Computed values

Task: estimate the r²SCAN result for MnRuRhSn (F-43m).
Answer: reflectance at 450 nm 50 %, reflectance at 550 nm 47 %, reflectance at 633 nm 47 % and reflectance at 650 nm 47 %

Task: estimate the r²SCAN result for Ti2Rh3Zn (P4/mmm).
Answer: bare intraband plasma frequency ħω_p 3.40 eV, minimum principal-axis bare plasma energy ħω_p,min 1.59 eV, lowest plasmon energy 12.08 eV, absorptance averaged over the solar spectrum in the opaque limit 47 %, T_vis of a 10 nm film 23 % and spectral width of the hyperbolic regime 0.00 eV

Q: What does r²SCAN give for La2Ir3PdAs4 (P-4m2)?
A: The maximum ρλ over the transport axes is 38.3 ×10⁻¹⁶ Ω m².

Q: What does r²SCAN give for Co3RuIr4 (P4/mmm)?
A: The saturation magnetic polarisation Js is 0.25 T and the spin polarization at the Fermi level is -13 %.